ωB97M-V/C-PCM//B3LYP-D4 with no outer waters gives [V(H2O)6]³⁺ + C6H5O7³⁻ ⇌ [V(C6H5O7)(H2O)3] + 3 H2O (aq) (ligand, in any protonation state: citrate) (remark: the same calculation in ωB97M-V/SMD missed its lab check) a log10 of the association constant at 25 °C of 57.8.